DFT results

Calculations on Fe4Co3Ge in Im-3m, no. 229 with DFT (r2SCAN) yield a ΔHf of -0.1 eV atom⁻¹.